Simulation summary

At the r2SCAN+rVV10 level, a neutral vacant Te site (Va_Te) in Li2Sr3GeTe2 (P-3m1, trigonal) shows a change of the net moment by a vacancy of 0.00 μB. At the r2SCAN level, a neutral vacant Mg site (Va_Mg) in MgIrSi (Pnma, orthorhombic) shows a change of the net moment by a vacancy of 0.00 μB. According to r2SCAN+rVV10, a neutral vacant Te site (Va_Te) in Mg2Cd3TeSe4 (I-4m2, tetragonal) has a change of the net moment by a vacancy of 0.00 μB. According to r2SCAN, a neutral vacant Mn site (Va_Mn) in La3MnSi5 (Fdd2, orthorhombic) has a change of the net moment by a vacancy of -3.99 μB. At the r2SCAN level, a neutral vacant C site (Va_C) in W5Re2C7 (Amm2, orthorhombic) shows a change of the net moment by a vacancy of 0.00 μB. According to r2SCAN, a neutral Ni vacancy in Sc2NiIr (Fm-3m) has a change of the net moment by a vacancy of 0.00 μB. At the r2SCAN level, a neutral N vacancy in Si15O8N14 (Cmc21) shows a change of the net moment by a vacancy of 1 μB. According to r2SCAN+rVV10, a neutral N vacancy in In2AlN3 (I-4m2) has a change of the net moment by a vacancy of 0.00 μB. According to r2SCAN, a neutral Cu vacancy in Cs10AgCu4Nb4SbTe20 (C2) has a change of the net moment by a vacancy of 0.00 μB. At the r2SCAN level, a neutral vacant Ni site (Va_Ni) in TaNiPt2 (Pmmn, orthorhombic) shows a change of the net moment by a vacancy of 0.00 μB. At the r2SCAN level, a neutral vacant In site (Va_In) in Mn2InN (R-3m, rhombohedral) shows a change of the net moment by a vacancy of 0.44 μB. According to r2SCAN, a neutral vacant Zr site (Va_Zr) in LiScZr15O31 (P1, triclinic) has a change of the net moment by a vacancy of 0.00 μB. At the r2SCAN level, a neutral vacant O site (Va_O) in thorium germanate (I41/a, tetragonal) shows a change of the net moment by a vacancy of 0.00 μB. According to r2SCAN, a neutral C vacancy in TiVZnC (P63mc) has a change of the net moment by a vacancy of 2.78 μB. At the r2SCAN level, a neutral vacant O site (Va_O) in spinel lithium molybdate shows a change of the net moment by a vacancy of 0.00 μB. According to r2SCAN, a neutral vacant N site (Va_N) in CuSi2N3 (Cmc21, orthorhombic) has a change of the net moment by a vacancy of 1 μB.